Calculated properties

- 4H-silicon carbide (P63mc), complex of nitrogen at an interstitial site and oxygen at an interstitial site, 4H polytype, charge 0, spin 1/2, about Cs symmetry, nucleus: Si with 1 O at 1.81 Å, 1 N at 1.83 Å and 3 C at 1.88 to 1.92 Å, 1.83 Å from the atom with the most spin: DD-PBE0 on HSE06 geometries (remark: this charge is never the stable one) net spin within the atom's Voronoi cell 0.003 electrons